According to r2SCAN+rVV10, an Al substitutional on vanadium (Al_{V}) in orthorhombic InVO4 in Cmcm, orthorhombic (on 1 of 6 sublattice sites) has a total spin moment m_s of the cell of 2 Bohr magnetons and a largest atomic spin magnetic moment of 0.758 Bohr magnetons.